Simulation summary

According to DFT-r2SCAN, Ga6Hf10N (P-31m, #162) has a volume-normalized absorption cross section of a small nanosphere in water (400–700 nm) of 15 μm²/μm³ and a volume-normalized absorption cross section of a small nanosphere in water (700–1350 nm) of 5.9 μm²/μm³. At the DFT-r2SCAN level, NiZrHf (Ima2, #46) shows a volume-normalized absorption cross section of a small nanosphere in water (400–700 nm) of 16 μm²/μm³ and a volume-normalized absorption cross section of a small nanosphere in water (700–1350 nm) of 3.8 μm²/μm³.